Simulation summary

1. NaCl-type ZnO with Mn substituting 16.7% of the cations, zero external stress, random alloy modelled by one Zn₄₀Mn₈O₄₈ SQS: r2SCAN+rVV10 (remark: not checked against measurements) lattice constant a 4.283 Å